Calculated properties

crystal & space group & case & functional & result \\
\hline
RhPt2Zn3 & P4/mmm & (101) surface, 11.4 Å film & r2SCAN & electronic density of states near the Fermi level (within about 0.2 eV) 0.344 states/eV per atom \\
Au6In2Sn & C2/m & - & r2SCAN & electronic density of states near the Fermi level (within about 0.2 eV) 0.291 states/eV per atom \\
HfAuAg & P4/mmm & - & PBEsol & electronic density of states near the Fermi level (within about 0.2 eV) 0.489 states/eV per atom; elastic stiffness constant C$_{11}$ 164.9 GPa; elastic stiffness constant C$_{12}$ 168.9 GPa; elastic stiffness constant C$_{13}$ 119.9 GPa; elastic stiffness constant C$_{33}$ 272.6 GPa; elastic stiffness constant C$_{44}$ 66.44 GPa \\
orthorhombic BaPtNiAl$_{5}$ (100) surface & #44 & film thickness 10.3 Å & SOGGA & electronic density of states near the Fermi level (within about 0.2 eV) 0.561 states/eV per atom \\